DFT results

Compound  Symmetry  Theory  Result
Ba2HfZrO6  Fm-3m, #225  HSE  min. optical phonon freq. at Γ (imag. as negative) 44.21 cm⁻¹
RbMgRhCl6  P312, #149  GGA-PBEsol  calculated Eg 1.9 eV